Simulation summary

an O vacancy with added 2 F near the interface of amorphous SiO2 on amorphous InGaZnO4 (model 2) (0.5 Å into the amorphous InGaZnO4 from interface 1) was studied in HSE06 (remark: one site in one model; shallow levels aren't counted), where its stable charge across the gap of amorphous InGaZnO4 equals 0.00 e. Within HISS, interstitial H near the interface of amorphous Al2O3 on amorphous InGaZnO4 (5.2 Å into the amorphous Al2O3 from interface 2, bonded to 1 O at charge +1, bonded to 3 Al at charge -1) (remark: one site in one model; shallow levels aren't counted) is found to have a stable charge across the gap of amorphous InGaZnO4 of 1 e. Within HSE06, V_O–2H complex near the interface of a-HfO2 on a-InGaZnO4 (0.8 Å into the amorphous InGaZnO4 from interface 1) (remark: one site in one model; shallow levels aren't counted; the passivant doesn't stay bonded at the defect; includes a wider rearrangement of the stack) is found to have a stable charge across the gap of amorphous InGaZnO4 of 4 e.